Simulation summary

Compound; Symmetry; Functional; Shear modulus [GPa]; Young's modulus [GPa]
ScTi4N5; Immm; r2SCAN; 193.8; 472
orthorhombic Ga2MgN4Si; Pmn2_1; r²SCAN+rVV10; 112; 282
cubic MnPt7; Fm-3m; r2SCAN; 71; 194
orthorhombic CrCuS4Sn; Imma; r2SCAN; 46; 116
cubic iron mononitride (FeN); F-43m; r2SCAN; 61; 163
monoclinic strontium metaphosphate (SrP2O6); P2_1/c; r2SCAN; 27; 68
trigonal O6PdSrTe; P-31c; r²SCAN+rVV10; 49; 128
hexagonal Sn3Ti5; P6_3/mcm; r2SCAN; 54; 140
Sr2Ga3Si; P-6m2; r2SCAN; 39; 94
monoclinic Cr3O8Rb; C2/m; r²SCAN+U; 20; 50
tetragonal N5Zr8; P-4m2; r2SCAN; 86; 224
rhombohedral AsGaSZn; R3m; r2SCAN; 42; 106
rhombohedral C2CaMnO6; R-3; r²SCAN+U; 39; 103
V3O5; P2/c; r²SCAN+U; 94; 245
orthorhombic GeNV3; Cmcm; r2SCAN; 84; 223
orthorhombic sodium ozonide (NaO3); Imm2; r²SCAN+U; 12; 32
tetragonal Ba2LaMn2O7; I4/mmm; r2SCAN; 68; 175
orthorhombic Cs6F16Ni5; Cmce; r2SCAN; 16; 41
Pt4Ag7; Cm; PBEsol; 52; 140
monoclinic Cu2In5Zr4; P2/m; r2SCAN; 50; 128
monoclinic BNOSr; P2_1/c; r2SCAN; 40; 103
hexagonal strontium digallide (SrGa2); P6/mmm; r2SCAN; 37; 88
triclinic Ba9CN10Nb2O; P-1; r2SCAN; 26; 68
triclinic AlNiO8W2; P1; r²SCAN+U; 96; 249